DFT results

Calculations on Br trapped at a vacancy of Pt in PtAl2 in Fm-3m with PBEsol on rescaled r²SCAN geometries (remark: not checked against measurements; the lowest interstitial has a host atom off its site, which may take a high barrier to reach; in the undisturbed crystal it would dissolve less, bind to vacancies much more strongly and perhaps move faster) yield a base-10 logarithm of the number of vacancies per host atom needed to bind half of the bromine atoms at 100 °C of -28.3, a base-10 logarithm of the number of vacancies per host atom needed to bind half of the bromine atoms at 400 °C of -15.6 and a base-10 logarithm of the number of vacancies per host atom needed to bind half of the bromine atoms at 800 °C of -9.7. With r²SCAN with HSE06 band edges, we obtain for interstitial Mn in Pb2ZrTiO6 in R3m (remark: a lower state may be missing) a zero-phonon line for hole capture in charge state +2 of 2.53 eV, a relaxation energy for hole capture in charge state +2 of 0.51 eV, a mean phonon energy ħω for hole capture at q = +2 of 47 meV, a Huang–Rhys factor (lower bound) for hole capture in the +2 charge state of 10.8, a ΔEb (classical, nonradiative hole capture, q = +2) of 2.02 eV and an emission linewidth at 300 K for hole capture by the +2 charge state of 0.43 eV.